Computed values

Task: estimate the PBEsol result for FrBrCl in C2/m (at 3 GPa).
Answer: low-frequency dielectric constant 8.1

Q: What does PBEsol give for Mg2GeTe4 in I-42m (remark: doubtful)?
A: The low-frequency dielectric constant is 10.0.

Task: estimate the PBEsol result for LiYPdSn in F-43m (remark: doubtful).
Answer: low-frequency dielectric constant 26.5

Task: estimate the r2SCAN result for calcium tungsten oxide in P2/c (+1.6% biaxial strain in the (100) plane, other dimensions held).
Answer: low-frequency dielectric constant 14.2
In experiments on unstrained CaWO4 (I41/a), the static permittivity is 10 (ceramic, microwave frequency).

Q: What does r2SCAN give for CsTlBa2Br6 in R3?
A: The low-frequency dielectric constant is 7.3.

Task: estimate the PBEsol result for yttrium indium selenide (YInSe3) in R3c (remark: doubtful).
Answer: low-frequency dielectric constant 22.4

Q: What does r2SCAN give for beryllium magnesium cadmium telluride (BeMgCd2Te4) in P-42m?
A: The low-frequency dielectric constant is 9.5.

Q: What does BLYP give for GaSnIO6 in P312 (remark: doubtful)?
A: The low-frequency dielectric constant is 37.9.

Q: What does r2SCAN give for thorium osmium hydride (ThOsH6) in R-3m (+2% biaxial strain in the (10-10) plane)?
A: The low-frequency dielectric constant is 57.3.

Q: What does r2SCAN give for Be2SeTe in I-42d (+1.5% biaxial strain in the (100) plane)?
A: The low-frequency dielectric constant is 8.1.

Q: What does r2SCAN give for NaLiRaSnSe4 in I-4 (+2.4% uniaxial strain along [001])?
A: The low-frequency dielectric constant is 9.6.

Task: estimate the r2SCAN result for Al5C3N in P6_3mc (+2% biaxial strain in the (0001) plane, other dimensions held).
Answer: low-frequency dielectric constant 15.2

Task: estimate the PBEsol result for Lu2BiSbO8 in C2 (remark: doubtful).
Answer: low-frequency dielectric constant 18.7

Task: estimate the PBEsol result for Zn2AsBr in I-42d (on the lattice of Zn2PBr).
Answer: low-frequency dielectric constant 11.8

Task: estimate the r2SCAN result for TaNO in I41md (-0.75% biaxial strain in the (001) plane).
Answer: low-frequency dielectric constant 29.7

Task: estimate the r2SCAN result for Al3GaO6 in Pc (+2% uniaxial strain along [010]).
Answer: low-frequency dielectric constant 12.9